Simulation summary

Ru(0001), with a quarter layer of O in hcp hollows (2×2), F atom (in C4F5; bonded to C; F-C 1.31 Å) of reacted hexafluorobutadiene (split into F (on Ru) and C4F5 (on O and Ru)), coverage 0.99 per nm²
functional: PBEsol ΔSCF on r2SCAN+rVV10 geometries
remark: not checked against measurements; other products may be lower
core-level shift (CLS) of F 1s, after addition of the surface's pre-adsorption work function, with respect to F bonded to C and 1.31 Å from its heavy neighbour in the free C$_{4}$F$_{6}$ molecule: -2.76 eV

O-terminated TiN(111) (1 ML of O on the sites of the next N layer, with H on one third of the O atoms), F atom (bonded to Hf) of intact adsorbed HfF4, 1.08 nm⁻² coverage
functional: RPBE ΔSCF on r2SCAN+rVV10 geometries
remark: not checked against measurements; an idealized termination; the hole is probably overscreened in this small cell; a charge-transfer final state, so the main line may lie higher
ΔBE(F 1s) vs. F bonded to Hf in HfF$_{4}$(g) (adsorbate-free surface work function Φ added): -3.80 eV

bare α-Al2O3(0001), F atom (bonded to W; one of 4 alike) of intact adsorbed WF6, coverage 0.73 per nm²
functional: PBEsol ΔSCF on r2SCAN+rVV10 geometries
remark: not checked against measurements; partly dissociated, with a bond stretched by over 18%; at best metastable, as a reacted form is lower; a bond of the surface opens; less sure, as electrons probably drifted into a level that the hole pulls down
F 1s core-level shift with respect to W-bound F in gaseous WF$_{6}$: -2.74 eV

monoclinic hafnia, H-F pair ($\mathrm{H_{i}}$–$\mathrm{F_{O}}$), charge -2, on the O site with 4 Hf at 2.14 to 2.25 Å, atom: F with 3 Hf at 2.09 to 2.33 Å and 6 O at 2.39 to 2.69 Å, part of the defect
functional: HSE06 ΔSCF on r2SCAN geometries
remark: such values missed their lab check, which had only other elements
F 1s core-level binding energy shift relative to substitutional F on the O site in charge state +1: -2.18 eV